Calculated properties

crystal; symmetry; theory; remark; relative energy vs. the P2/m polymorph [meV atom⁻¹]
Sb1 Ta5; Cmmm, No. 65; AM05; doubtful: it includes the strain energy of another functional's geometry; 3.48
As1 Co1 O4; C2/m, No. 12; vdW-DF2; -; -0.45